Crystal & Case & Functional & Remark & Result \\
\hline
bond-scission step SiCl3N(C(CH3)(NCH(CH3)2))(CH(CH3)2)(ad) → Cl(ad) + SiCl2N(C(CH3)(NCH(CH3)2))(CH(CH3)2)(ad) on the Si-terminated (111) facet of NiSi2 & - & optB88-vdW//rev-vdW-DF2 & the same calculation in rev-vdW-DF2 missed its lab check; the saddle is mainly another motion than the bond's breaking & apparent activation energy relative to the gas-phase reactant 0.13 eV \\
surface step [Al(C2H5)2(acac)]_ads → [Al(C2H5)2]_ads + [acac]_ads on the Al/Ir-terminated (110) facet of IrAl & acac: acetylacetonate & rev-vdW-DF2 & this method missed its lab check; the barrier may be far too high, as the path may not begin at the reactant's lowest pose & apparent activation energy relative to the gas-phase reactant -1.12 eV \\
the reaction N2H4* → 2 NH2* on Rh(111) precovered with 1.9 acac per nm² & 1.57 nm² cell, acac: acetylacetonate & RPBE//rev-vdW-DF2 & any barrier to entering the layer is left out & apparent activation energy relative to the gas-phase reactant -0.06 eV \\
reaction Ti(CH3CH(CH3)O)4* → Ti(CH3CH(CH3)O)3* + CH3CH(CH3)O* on Si-terminated C54-TiSi2(111) precovered with 17.6 Ti per nm² & 1.82 nm² of surface per periodic cell & optB88-vdW//rev-vdW-DF2 & the same calculation in rev-vdW-DF2 missed its lab check on clean surfaces' barriers; only an estimate, as no saddle converged & apparent activation energy relative to the gas-phase reactant -5.32 eV; ΔΔE_TS (covered − clean, each vs. gas phase) -4.59 eV \\
reaction H2* → 2 H* on Si-terminated tetragonal MoSi2(112) precovered with 16.9 Si per nm² & 1.24 nm² of surface per periodic cell & optB88-vdW//rev-vdW-DF2 & the same calculation in rev-vdW-DF2 missed its lab check on clean surfaces' barriers; the layer has a lower arrangement that the search missed; the surface itself rearranges; counts from the reactant's rearranged layer & apparent activation energy relative to the gas-phase reactant 0.71 eV; ΔΔE_TS (covered − clean, each vs. gas phase) 0.02 eV \\
the reaction HCl* → Cl* + H* on Mo(110) precovered with 10.7 O per nm² & 1.12 nm² cell & r2SCAN+rVV10//rev-vdW-DF2 & the same calculation in rev-vdW-DF2 missed its lab check on clean surfaces' barriers; the layer has a lower arrangement that the search missed; any barrier to entering the layer is left out; the saddle is mainly another motion than the bond's breaking & apparent activation energy relative to the gas-phase reactant -0.22 eV \\
SiI3N(CH3)2(a) → N(CH3)2(a) + SiI3(a) at the Si-terminated Mo3Si(110) surface & - & r2SCAN+rVV10//rev-vdW-DF2 & the same calculation in rev-vdW-DF2 missed its lab check & apparent activation energy relative to the gas-phase reactant -1.00 eV \\
the reaction Ru(dmbd)(CO)3* → Ru(dmbd)(CO)2* + CO* on Ru(0001) precovered with 0.6 dmbd per nm² & 1.59 nm² cell, dmbd: 2,3-dimethylbutadiene & r2SCAN+rVV10//rev-vdW-DF2 & the same calculation in rev-vdW-DF2 missed its lab check on clean surfaces' barriers & apparent activation energy relative to the gas-phase reactant -4.20 eV; ΔΔE_TS (covered − clean, each vs. gas phase) 0.02 eV \\